Computed values

formula & system & method & remark & result \\
\hline
freestanding Hf$_{0.5}$Zr$_{0.5}$O$_{2}$ membrane with (100) faces and 6 cation layers, derived from the antipolar orthorhombic Pbca polymorph & indexed on a 10.0 × 5.2 × 5.1 Å cell, Hf and Zr in alternate planes, at -3% biaxial strain, bare & HSE06 on r²SCAN+rVV10 geometries & not checked against measurements; it may have no barrier to the lower form; only metastable; the k-mesh can miss a band edge & ionisation potential averaged over the two faces 8.38 eV; E$_{ea}$ averaged over the two sides 3.20 eV; computed electronic band gap (counting any surface states) 5.2 eV \\
free-standing (111) slab of monoclinic (P21/c) HfO$_{2}$ with 5 cation layers & 1×2 cell, bare & one-shot HSE06 on r²SCAN+rVV10 orbitals and geometries & this method missed its lab check; the k-mesh can miss a band edge & average bulk-referenced IP of the two surfaces 8.10 eV \\
a free-standing (11-20) film of 8 cation layers cut from wurtzite (P63mc) AlN & bare & one-shot HSE06 on r²SCAN+rVV10 orbitals and geometries & not checked against measurements; the k-mesh can miss a band edge & ionisation potential averaged over the two faces 6.67 eV; E$_{ea}$ averaged over the two sides 2.29 eV; computed electronic band gap (counting any surface states) 4.4 eV \\
freestanding ZrO$_{2}$ membrane with (100) faces and 8 cation layers, derived from the tetragonal P42/nmc polymorph & indexed on a 3.6 × 3.6 × 5.2 Å cell, with 3 × (O replaced by 2 F) on each face per 37 Å² cell & one-shot HSE06 on r²SCAN+rVV10 orbitals and geometries & this method missed its lab check; it may have no barrier to the lower form; only metastable; the k-mesh can miss a band edge & bulk-referenced ionization potential on the side with the higher vacuum level 10.68 eV; bulk-based ionization potential (IP) of the surface with lower E$_{vac}$ 10.56 eV \\
Pca2_1 HfO$_{2}$ (001) slab in vacuum (6 cation layers) & polar axis c, 1×2 cell, with 2 × (OH⁻ added on the positive face and H⁺ added on the negative face), doped with 2 Dy for Hf and 1 O vacancy per 52 Å² cell, dopants in the outermost cation layer at the polarization's negative face & r²SCAN+rVV10 & not checked against measurements; sensitive to the arrangement of H; the k-mesh can miss a band edge; 4f levels left out & ionization potential (IP) on the positive-polarization side 6.85 eV; ionization energy of the negative polar surface 5.88 eV; electron affinity of the positive polar surface 2.87 eV; EA of the negatively polarized surface 1.89 eV; computed electronic band gap (counting any surface states) 4.0 eV \\
freestanding anatase-phase (I41/amd) TiO$_{2}$ nanosheet with (110) faces and 13 cation layers & bare & HSE06 on r²SCAN+rVV10 geometries & this method missed its lab check; the k-mesh can miss a band edge & average bulk-referenced IP of the two surfaces 8.04 eV \\
a free-standing (100) film of 6 cation layers cut from rock salt (Fm-3m) MgO & bare & one-shot HSE06 on r²SCAN+rVV10 orbitals and geometries & this method missed its lab check; the k-mesh can miss a band edge & average bulk-referenced IP of the two surfaces 6.24 eV \\
isolated GaN(11-20) slab of 16 cation planes built from the P6_3mc wurtzite phase & bare & r²SCAN+rVV10 & the same calculation in HSE06 missed its lab check; the k-mesh can miss a band edge & average bulk-referenced IP of the two surfaces 6.09 eV \\
Pca2_1 ZrO$_{2}$ (001) slab in vacuum (6 cation layers) & polar axis c, 1×2 cell, with 2 × (OH⁻ added on the positive face and H⁺ added on the negative face), doped with 1 Ti for Zr per 53 Å² cell, dopants in the outermost cation layer at the polarization's negative face & r²SCAN+rVV10 & not checked against measurements; sensitive to the arrangement of H; the k-mesh can miss a band edge & ionization potential (IP) on the positive-polarization side 6.82 eV; ionization energy of the negative polar surface 5.93 eV; electron affinity of the positive polar surface 3.05 eV; EA of the negatively polarized surface 2.16 eV; computed electronic band gap (counting any surface states) 3.8 eV \\
freestanding 6-cation-layer (100) slab cleaved from bulk C2/m β-Ga$_{2}$O$_{3}$ & indexed on a 12.2 × 3.0 × 5.8 Å cell, 2×1 cell, with 1 × (O replaced by 2 F) on each face per 35 Å² cell & r²SCAN+rVV10 & the same calculation in HSE06 missed its lab check; the k-mesh can miss a band edge & average bulk-referenced IP of the two surfaces 9.56 eV \\
a free-standing (100) film of 6 cation layers cut from rutile (P42/mnm) SnO2 & 2×1 cell, with 1 NH3 taken up on each face per 30 Å² cell & one-shot HSE06 on r²SCAN+rVV10 orbitals and geometries & this method missed its lab check; sensitive to the arrangement of H; the k-mesh can miss a band edge & average bulk-referenced IP of the two surfaces 7.16 eV \\
16-cation-layer free-standing (110) slab of NaCl-type ZnO (Fm-3m) & bare & one-shot HSE06 on r²SCAN+rVV10 orbitals and geometries & this method missed its lab check; the k-mesh can miss a band edge & average bulk-referenced IP of the two surfaces 6.65 eV \\
free-standing (01-11) film of 6 cation layers cut from hexagonal (P-3m1) La2O3 & indexed on a 3.9 × 3.9 × 6.1 Å cell, in-plane lattice relaxed, with areas as cut, bare & r²SCAN+rVV10 & not checked against measurements; the k-mesh can miss a band edge & ionisation potential averaged over the two faces 5.17 eV; E$_{ea}$ averaged over the two sides 1.23 eV; computed electronic band gap (counting any surface states) 3.9 eV \\
a free-standing (110) film of 4 cation layers cut from rutile (P42/mnm) GeO2 & 2×1 cell, with 2 × (O replaced by 2 F) on each face per 36 Å² cell & one-shot HSE06 on r²SCAN+rVV10 orbitals and geometries & not checked against measurements; the k-mesh can miss a band edge & ionisation potential averaged over the two faces 10.68 eV; E$_{ea}$ averaged over the two sides 6.76 eV; computed electronic band gap (counting any surface states) 3.9 eV \\
(001)-cut slab of θ-Al$_{2}$O$_{3}$ (C2/m) with 6 cationic layers and vacuum on both sides & indexed on a 11.8 × 2.9 × 5.6 Å cell, 2×1 cell, with 1 NH3 taken up on each face per 34 Å² cell & one-shot HSE06 on r²SCAN+rVV10 orbitals and geometries & this method missed its lab check; sensitive to the arrangement of H; the k-mesh can miss a band edge & average bulk-referenced IP of the two surfaces 7.87 eV \\